## Zr₂MoN₃ in Immm, #71
PBE results
density of states within about 0.2 eV of the Fermi level: 0.424 states/eV per atom

## WNiAl₃ in I4mm, #107, pressurized to 2.5 GPa
rev-vdW-DF2 results
density of states within about 0.2 eV of the Fermi level: 0.627 states/eV per atom

## merenskyite (palladium ditelluride), pressurized to 3 GPa
PBEsol results
density of states within about 0.2 eV of the Fermi level: 0.480 states/eV per atom

## Ga2PSb in P3m1, on the lattice of Al2PSb
PBEsol results
density of states within about 0.2 eV of the Fermi level: 0.057 states/eV per atom

## TiTaN₂ in P4/mmm, #123
PBE results
density of states within about 0.2 eV of the Fermi level: 0.447 states/eV per atom

## PdPt₂NiSi₄ in Pm, #6
LAK results
density of states within about 0.2 eV of the Fermi level: 0.256 states/eV per atom

## NiCu₂Al in P2/m, #10, (010) biaxial strain, ε = +2.4%
PBEsol results
density of states within about 0.2 eV of the Fermi level: 0.444 states/eV per atom
mean Fermi velocity: 5.368 10⁵ m/s
energy relative to the unstrained cell: 9.123 meV/atom
mean in-plane stress, positive in tension: 5.327 GPa

## copper(I) gallium oxide in I4mm, #107, pressurized to 16 GPa
optB88-vdW results
remark: doubtful: the average over energy may be far from the value at the Fermi level itself, and can even change the other way
density of states within about 0.2 eV of the Fermi level: 0.245 states/eV per atom

## NaYBi6 in P4/mmm, +2.25% uniaxial strain along [001]
PBEsol results
density of states within about 0.2 eV of the Fermi level: 0.486 states/eV per atom
energy relative to the unstrained cell: 0.887 meV/atom
uniaxial stress, positive in tension: 0.639 GPa

## NbWCAs in Pmma
SCAN results
density of states within about 0.2 eV of the Fermi level: 0.506 states/eV per atom

## CoNiAl₂ in Pm, #6, (001) biaxial strain, ε = -0.8%
PBEsol results
density of states within about 0.2 eV of the Fermi level: 0.645 states/eV per atom
spin polarisation near the Fermi level: -12.53 %
largest spin moment on one atom: 0.487 μB
energy relative to the unstrained cell: 1.733 meV/atom
mean in-plane stress, positive in tension: -2.791 GPa

## LaNi₂Sn₂ in I4/mmm, #139, pressurized to 8 GPa
LDA results
density of states within about 0.2 eV of the Fermi level: 0.744 states/eV per atom